We ran PBEsol on neutral antisite silicon on the nickel sublattice in Sr2NiSi3 [No. 25] (relative to the pure elements, supercell of 24 atoms) and found that its ΔE_f is 0.40 eV.
When a neutral vacancy on the titanium sublattice in zinc orthotitanate (Zn2TiO4) [No. 74] (relative to the pure elements, supercell of 28 atoms) is calculated with vdW-DF-C09 (remark: doubtful: it includes the strain energy of another functional's geometry), the ΔE_f is 14.38 eV.
We ran PBEsol on a neutral Si vacancy (site 3 of 7) in PdNi7GeSi7 [Pm] (32-atom cell, from the pure elements) and found that its ΔE_f is 2.12 eV.
We ran r2SCAN on a neutral Rh vacancy in Rh3Bi2S2 [R-3m] (28-atom cell, from the pure elements) and found that its ΔE_f is 0.21 eV.
When a neutral vacancy on the titanium sublattice (14-fold site) in Ti3InO [No. 63] (relative to the pure elements, supercell of 30 atoms) is calculated with PBEsol, the ΔE_f is 1.90 eV.
When a neutral Ga-on-Cu antisite in Pt2CuGa [I4/mmm] (32-atom cell, from the pure elements) is calculated with HSE06 (remark: doubtful: it includes the strain energy of another functional's geometry), the ΔE_f is -0.69 eV.
When neutral antisite tungsten on the molybdenum sublattice (site 4 of 4) in W5Mo7 [No. 10] (24-atom supercell, Mo-rich conditions) is calculated with r2SCAN, the ΔE_f is 0.01 eV.
We ran PBEsol on neutral antisite palladium on the lanthanum sublattice in LaPdIn [No. 157] (relative to the pure elements, supercell of 27 atoms) and found that its ΔE_f is 2.10 eV.
We ran PET-MAD-S 1.6+D3(BJ) (machine-learned potential) on a neutral vacancy on the antimony sublattice (site 6 of 6) in Ga5Al3As2Sb6 [No. 6] (relative to the pure elements, supercell of 32 atoms) and found that its ΔE_f is 3.45 eV.
We ran optB88-vdW on neutral antisite aluminum on the tantalum sublattice in TaAl7 [No. 225] (64-atom supercell, Al-rich conditions) (remark: doubtful: it includes the strain energy of another functional's geometry) and found that its ΔE_f is -0.46 eV.
When a neutral vacancy on the uranium sublattice in UPdGa [No. 157] (relative to the pure elements, supercell of 27 atoms) is calculated with r2SCAN (remark: doubtful: it includes the strain energy of another functional's geometry), the ΔE_f is 2.05 eV.
We ran r2SCAN+rVV10 on a neutral vacancy on the zirconium sublattice (site 2 of 2) in HfZr3Co4 [No. 47] (relative to the pure elements, supercell of 32 atoms) (remark: doubtful: it includes the strain energy of another functional's geometry) and found that its ΔE_f is 1.08 eV.
When neutral antisite manganese on the gold sublattice (site 1 of 4) in Mn2Au9Ag [No. 123] (relative to the pure elements, supercell of 24 atoms) is calculated with MACE-MPA-0 (machine-learned potential) (remark: not the ground state), the ΔE_f is -0.02 eV.
We ran r2SCAN on a neutral vacancy on the rubidium sublattice in Rb3OI [No. 194] (relative to the pure elements, supercell of 30 atoms) and found that its ΔE_f is 2.06 eV.
When a neutral vacancy on the cobalt sublattice in Hf3Co4Si4 [No. 71] (relative to the pure elements, supercell of 33 atoms) is calculated with PBEsol, the ΔE_f is 2.08 eV.
When a neutral vacancy on the indium sublattice (12-fold site) in Y3PdIn5 [No. 157] (relative to the pure elements, supercell of 27 atoms) is calculated with PBEsol, the ΔE_f is 1.84 eV.